Simulation summary

1. LT-TiPtGe: PBEsol on HSE06 bands + spin-orbit coupling (remark: doubtful: the result may have an error that comes from the set-up or the analysis) p-type carrier mobility at 300 K (orientational average) 86.80 cm2/V·s